Simulation summary

| formula | symmetry | functional | calculated energy gap [eV] |
|---|---|---|---|
| Rb₂LuGaBr₆ | #148 | DD-r²SCANH | 5.45 |